Relaxed structures from a DFT study of MgF2 (P42/mnm); rutile-type structure, in shear on (110) along [001]

They can include metastable forms, forms that only their symmetry keeps from distorting, and reference structures, such as a clean host or a free molecule. Many lattices were held, and may come from another functional.

The crystal (MgF2), relaxed in r2SCAN with its shear strain held at 1.4% and its other strains free:
{"group": "C2/m", "cell": {"a": 6.52, "b": 6.519, "c": 3.035, "beta": 90.8}, "sites": [["F", "4h", 0, 0.1971, 0.5], ["F", "4i", 0.1971, 0.5, 0.0029], ["Mg", "2a", 0, 0, 0], ["Mg", "2d", 0, 0.5, 0.5]]}

The crystal (MgF2), relaxed in r2SCAN with its shear strain held at 3.5% and its other strains free:
{"group": "C2/m", "cell": {"a": 6.527, "b": 6.521, "c": 3.033, "beta": 92.0}, "sites": [["F", "4h", 0, 0.1972, 0.5], ["F", "4i", 0.1972, 0.5, 0.0073], ["Mg", "2a", 0, 0, 0], ["Mg", "2d", 0, 0.5, 0.5]]}

The crystal (MgF2), relaxed in r2SCAN with its shear strain held at 7% and its other strains free:
{"group": "C2/m", "cell": {"a": 6.549, "b": 6.527, "c": 3.028, "beta": 94.0}, "sites": [["F", "4h", 0, 0.1974, 0.5], ["F", "4i", 0.1975, 0.5, 0.0147], ["Mg", "2a", 0, 0, 0], ["Mg", "2d", 0, 0.5, 0.5]]}

The crystal (MgF2), relaxed in r2SCAN with its shear strain held at 10.5% and its other strains free:
{"group": "C2/m", "cell": {"a": 6.586, "b": 6.537, "c": 3.019, "beta": 95.97}, "sites": [["F", "4h", 0, 0.1978, 0.5], ["F", "4i", 0.198, 0.5, 0.0224], ["Mg", "2a", 0, 0, 0], ["Mg", "2d", 0, 0.5, 0.5]]}

The crystal (MgF2), relaxed in r2SCAN with its shear strain held at 14% and its other strains free:
{"group": "C2/m", "cell": {"a": 6.639, "b": 6.551, "c": 3.006, "beta": 97.9}, "sites": [["F", "4h", 0, 0.1984, 0.5], ["F", "4i", 0.1986, 0.5, 0.0307], ["Mg", "2a", 0, 0, 0], ["Mg", "2d", 0, 0.5, 0.5]]}

The crystal (MgF2), relaxed in r2SCAN with its shear strain held at 17.5% and its other strains free:
{"group": "C2/m", "cell": {"a": 6.709, "b": 6.568, "c": 2.989, "beta": 99.79}, "sites": [["F", "4h", 0, 0.199, 0.5], ["F", "4i", 0.1993, 0.5, 0.0402], ["Mg", "2a", 0, 0, 0], ["Mg", "2d", 0, 0.5, 0.5]]}

The crystal (MgF2), relaxed in r2SCAN with its shear strain held at 21% and its other strains free:
{"group": "C2/m", "cell": {"a": 6.794, "b": 6.588, "c": 2.967, "beta": 101.63}, "sites": [["F", "4h", 0, 0.1997, 0.5], ["F", "4i", 0.1994, 0.5, 0.0521], ["Mg", "2a", 0, 0, 0], ["Mg", "2d", 0, 0.5, 0.5]]}

The crystal (MgF2), relaxed in r2SCAN with its shear strain held at 28% and its other strains free:
{"group": "C2/m", "cell": {"a": 7.026, "b": 6.632, "c": 2.915, "beta": 105.06}, "sites": [["F", "4h", 0, 0.2003, 0.5], ["F", "4i", 0.1971, 0.5, 0.0847], ["Mg", "2a", 0, 0, 0], ["Mg", "2d", 0, 0.5, 0.5]]}

The crystal (MgF2), relaxed in r2SCAN with its shear strain held at 24.5% and its other strains free:
{"group": "C2/m", "cell": {"a": 6.902, "b": 6.611, "c": 2.942, "beta": 103.38}, "sites": [["F", "4h", 0, 0.2001, 0.5], ["F", "4i", 0.1987, 0.5, 0.0666], ["Mg", "2a", 0, 0, 0], ["Mg", "2d", 0, 0.5, 0.5]]}

The crystal (MgF2), relaxed in PBEsol with its shear strain held at 1.4% and its other strains free:
{"group": "C2/m", "cell": {"a": 6.552, "b": 6.552, "c": 3.056, "beta": 90.8}, "sites": [["F", "4h", 0, 0.1967, 0.5], ["F", "4i", 0.1967, 0.5, 0.0029], ["Mg", "2a", 0, 0, 0], ["Mg", "2d", 0, 0.5, 0.5]]}

The crystal (MgF2), relaxed in PBEsol with its shear strain held at 3.5% and its other strains free:
{"group": "C2/m", "cell": {"a": 6.56, "b": 6.554, "c": 3.054, "beta": 92.0}, "sites": [["F", "4h", 0, 0.1968, 0.5], ["F", "4i", 0.1968, 0.5, 0.0072], ["Mg", "2a", 0, 0, 0], ["Mg", "2d", 0, 0.5, 0.5]]}

The crystal (MgF2), relaxed in PBEsol with its shear strain held at 7% and its other strains free:
{"group": "C2/m", "cell": {"a": 6.582, "b": 6.559, "c": 3.049, "beta": 94.0}, "sites": [["F", "4h", 0, 0.1969, 0.5], ["F", "4i", 0.1971, 0.5, 0.0147], ["Mg", "2a", 0, 0, 0], ["Mg", "2d", 0, 0.5, 0.5]]}

The crystal (MgF2), relaxed in PBEsol with its shear strain held at 10.5% and its other strains free:
{"group": "C2/m", "cell": {"a": 6.619, "b": 6.57, "c": 3.039, "beta": 95.97}, "sites": [["F", "4h", 0, 0.1974, 0.5], ["F", "4i", 0.1976, 0.5, 0.0222], ["Mg", "2a", 0, 0, 0], ["Mg", "2d", 0, 0.5, 0.5]]}

The crystal (MgF2), relaxed in PBEsol with its shear strain held at 14% and its other strains free:
{"group": "C2/m", "cell": {"a": 6.672, "b": 6.583, "c": 3.026, "beta": 97.9}, "sites": [["F", "4h", 0, 0.1979, 0.5], ["F", "4i", 0.1981, 0.5, 0.0308], ["Mg", "2a", 0, 0, 0], ["Mg", "2d", 0, 0.5, 0.5]]}

The crystal (MgF2), relaxed in PBEsol with its shear strain held at 17.5% and its other strains free:
{"group": "C2/m", "cell": {"a": 6.742, "b": 6.601, "c": 3.008, "beta": 99.79}, "sites": [["F", "4h", 0, 0.1985, 0.5], ["F", "4i", 0.1986, 0.5, 0.0406], ["Mg", "2a", 0, 0, 0], ["Mg", "2d", 0, 0.5, 0.5]]}

The crystal (MgF2), relaxed in PBEsol with its shear strain held at 21% and its other strains free:
{"group": "C2/m", "cell": {"a": 6.829, "b": 6.624, "c": 2.985, "beta": 101.62}, "sites": [["F", "4h", 0, 0.1991, 0.5], ["F", "4i", 0.199, 0.5, 0.052], ["Mg", "2a", 0, 0, 0], ["Mg", "2d", 0, 0.5, 0.5]]}

The crystal (MgF2), relaxed in PBEsol with its shear strain held at 28% and its other strains free:
{"group": "C2/m", "cell": {"a": 7.063, "b": 6.667, "c": 2.932, "beta": 105.05}, "sites": [["F", "4h", 0, 0.1996, 0.5], ["F", "4i", 0.1967, 0.5, 0.0852], ["Mg", "2a", 0, 0, 0], ["Mg", "2d", 0, 0.5, 0.5]]}

The crystal (MgF2), relaxed in PBEsol with its shear strain held at 26.25% and its other strains free:
{"group": "C2/m", "cell": {"a": 6.998, "b": 6.657, "c": 2.945, "beta": 104.23}, "sites": [["F", "4h", 0, 0.1996, 0.5], ["F", "4i", 0.1976, 0.5, 0.0756], ["Mg", "2a", 0, 0, 0], ["Mg", "2d", 0, 0.5, 0.5]]}

The crystal (MgF2), relaxed in PBEsol with its shear strain held at 24.5% and its other strains free:
{"group": "C2/m", "cell": {"a": 6.938, "b": 6.646, "c": 2.959, "beta": 103.38}, "sites": [["F", "4h", 0, 0.1995, 0.5], ["F", "4i", 0.1983, 0.5, 0.0666], ["Mg", "2a", 0, 0, 0], ["Mg", "2d", 0, 0.5, 0.5]]}

The crystal (MgF2), relaxed in RPBE with its shear strain held at 1.4% and its other strains free:
{"group": "C2/m", "cell": {"a": 6.747, "b": 6.746, "c": 3.125, "beta": 90.8}, "sites": [["F", "4h", 0, 0.1959, 0.5], ["F", "4i", 0.1959, 0.5, 0.002], ["Mg", "2a", 0, 0, 0], ["Mg", "2d", 0, 0.5, 0.5]]}

The crystal (MgF2), relaxed in RPBE with its shear strain held at 3.5% and its other strains free:
{"group": "C2/m", "cell": {"a": 6.755, "b": 6.748, "c": 3.123, "beta": 92.0}, "sites": [["F", "4h", 0, 0.1959, 0.5], ["F", "4i", 0.196, 0.5, 0.0052], ["Mg", "2a", 0, 0, 0], ["Mg", "2d", 0, 0.5, 0.5]]}

The crystal (MgF2), relaxed in RPBE with its shear strain held at 7% and its other strains free:
{"group": "C2/m", "cell": {"a": 6.78, "b": 6.752, "c": 3.118, "beta": 93.99}, "sites": [["F", "4h", 0, 0.1961, 0.5], ["F", "4i", 0.1962, 0.5, 0.0106], ["Mg", "2a", 0, 0, 0], ["Mg", "2d", 0, 0.5, 0.5]]}

The crystal (MgF2), relaxed in RPBE with its shear strain held at 10.5% and its other strains free:
{"group": "C2/m", "cell": {"a": 6.824, "b": 6.761, "c": 3.111, "beta": 95.96}, "sites": [["F", "4h", 0, 0.1963, 0.5], ["F", "4i", 0.1966, 0.5, 0.0164], ["Mg", "2a", 0, 0, 0], ["Mg", "2d", 0, 0.5, 0.5]]}

The crystal (MgF2), relaxed in RPBE with its shear strain held at 14% and its other strains free:
{"group": "C2/m", "cell": {"a": 6.885, "b": 6.773, "c": 3.1, "beta": 97.88}, "sites": [["F", "4h", 0, 0.1966, 0.5], ["F", "4i", 0.197, 0.5, 0.0229], ["Mg", "2a", 0, 0, 0], ["Mg", "2d", 0, 0.5, 0.5]]}

The crystal (MgF2), relaxed in RPBE with its shear strain held at 17.5% and its other strains free:
{"group": "C2/m", "cell": {"a": 6.968, "b": 6.788, "c": 3.082, "beta": 99.75}, "sites": [["F", "4h", 0, 0.1968, 0.5], ["F", "4i", 0.197, 0.5, 0.0318], ["Mg", "2a", 0, 0, 0], ["Mg", "2d", 0, 0.5, 0.5]]}

The crystal (MgF2), relaxed in RPBE with its shear strain held at 21% and its other strains free:
{"group": "C2/m", "cell": {"a": 7.073, "b": 6.809, "c": 3.06, "beta": 101.55}, "sites": [["F", "4h", 0, 0.1969, 0.5], ["F", "4i", 0.1965, 0.5, 0.0427], ["Mg", "2a", 0, 0, 0], ["Mg", "2d", 0, 0.5, 0.5]]}

The crystal (MgF2), relaxed in RPBE with its shear strain held at 28% and its other strains free:
{"group": "C2/m", "cell": {"a": 7.398, "b": 6.855, "c": 3.002, "beta": 104.79}, "sites": [["F", "4h", 0, 0.1952, 0.5], ["F", "4i", 0.19, 0.5, 0.0802], ["Mg", "2a", 0, 0, 0], ["Mg", "2d", 0, 0.5, 0.5]]}

The crystal (MgF2), relaxed in RPBE with its shear strain held at 26.25% and its other strains free:
{"group": "C2/m", "cell": {"a": 7.299, "b": 6.843, "c": 3.017, "beta": 104.04}, "sites": [["F", "4h", 0, 0.1959, 0.5], ["F", "4i", 0.1924, 0.5, 0.0687], ["Mg", "2a", 0, 0, 0], ["Mg", "2d", 0, 0.5, 0.5]]}

The crystal (MgF2), relaxed in RPBE with its shear strain held at 25.38% and its other strains free:
{"group": "C2/m", "cell": {"a": 7.253, "b": 6.838, "c": 3.024, "beta": 103.65}, "sites": [["F", "4h", 0, 0.1963, 0.5], ["F", "4i", 0.1935, 0.5, 0.0631], ["Mg", "2a", 0, 0, 0], ["Mg", "2d", 0, 0.5, 0.5]]}

The crystal (MgF2), relaxed in RPBE with its shear strain held at 24.5% and its other strains free:
{"group": "C2/m", "cell": {"a": 7.214, "b": 6.831, "c": 3.032, "beta": 103.24}, "sites": [["F", "4h", 0, 0.1964, 0.5], ["F", "4i", 0.1943, 0.5, 0.0582], ["Mg", "2a", 0, 0, 0], ["Mg", "2d", 0, 0.5, 0.5]]}

The crystal (MgF2), relaxed in RPBE with its shear strain held at 23.45% and its other strains free:
{"group": "C2/m", "cell": {"a": 7.168, "b": 6.824, "c": 3.041, "beta": 102.75}, "sites": [["F", "4h", 0, 0.1966, 0.5], ["F", "4i", 0.1951, 0.5, 0.0531], ["Mg", "2a", 0, 0, 0], ["Mg", "2d", 0, 0.5, 0.5]]}
